At the rev-vdW-DF2 level, the SiH2N(C(CH3)(NCH3))(CH3) adsorbate on the Ni-terminated δ-Ni2Si(100) slab (bulk lattice constants b < a < c) shows an intramolecular N–Si bond length of the adsorbed species of 1.81 angstrom and an intramolecular Si–H bond length of the adsorbed species of 1.65 angstrom.
According to rev-vdW-DF2, SiI2N(C(CH3)(NCH3))(CH3) adsorbed on Sc/Si-terminated ScSi(010) (axes c < a < b) (remark: the program warned about an electronic state; some starts fell apart, so it may be short-lived) has an intramolecular N–Si bond length of the adsorbed species of 1.81 angstrom and a length of the longest Si-I bond within the adsorbed species of 2.91 angstrom.